At the r²SCAN+rVV10 level, CoCp(CO)2 adsorbed on hydroxylated monoclinic ZrO2(-111), with 4.5 bridging OH per nm² (intact molecule, surface coverage 0.75 nm^-2) shows a shortest bond from adsorbate O to surface Zr of 2.68 Å, a shortest hydrogen bond (O-H···O, from the surface's H to the acceptor) of 1.94 Å, a largest change in Co-C bond length on adsorption of -0.045 Å and a largest change in C-C bond length on adsorption of 0.028 Å.